Simulation summary

When the initial uptake of tricarbonyl(trimethylenemethane)ruthenium after the inhibitor 1-hexyne (100 Pa; a full layer wherever it stays) on clean Ru(0001) vs. SiOCH modelled as methylated a-SiO2 with 2.8 Si-CH3/nm² and 1.4 OH/nm² (under 10 Pa of precursor) is calculated with transition-state theory on rev-vdW-DF2//r2SCAN+rVV10 (no better than guessing on published processes) (remark: this method missed its lab check on sticking probabilities; first steps on ideal surfaces, not a film's selectivity; one patch of a glass that a learned potential made; the limits are for a further step that takes 1 s or no time; the slab may have a lower form; this approach missed its lab check on selectivity; uptake on Ru(0001) may be too low; uptake on SiOCH may be too low), the minimum log10 ratio of the uptake rate on Ru(0001) to that on SiOCH at 250 °C is -71.4, the minimum log10 ratio of the uptake rate on Ru(0001) to that on SiOCH at 350 °C is -60.0, the maximum log10 ratio of uptake rates, Ru(0001) over SiOCH, at 250 °C (upper bound) is -69.0 and the maximum log10 ratio of uptake rates, Ru(0001) over SiOCH, at 350 °C (upper bound) is -55.9.